Simulation summary

## lateral N transport along the coincidence interface of the (111) face of Ir with the Si-terminated (111) face of 3C-SiC, 4:3 coincidence cell, rotation angle 30°, SiC strained by 1.9% and 1.9%
DFT-r2SCAN results
remark: this method missed its lab check; an idealized interface
energy difference between substitutional N and the most stable state of N there: 0.91 eV
energy difference between interstitial N and the most stable state of N there: 0.00 eV

## grain boundary diffusion of N along the Σ5 (210)[001] symmetric tilt grain boundary in fcc Cu
DFT-PBEsol results
remark: the same calculation in r2SCAN missed its lab check
energy difference between substitutional N and the most stable state of N there: 0.36 eV
energy difference between interstitial N and the most stable state of N there: 0.00 eV

## diffusion of nitrogen atoms along the Σ9 coincidence-site-lattice symmetric tilt boundary (221)[1-10] in fcc iridium
DFT-PBEsol results
remark: the same calculation in r2SCAN missed its lab check
energy difference between substitutional N and the most stable state of N there: 0.50 eV
energy difference between interstitial N and the most stable state of N there: 0.00 eV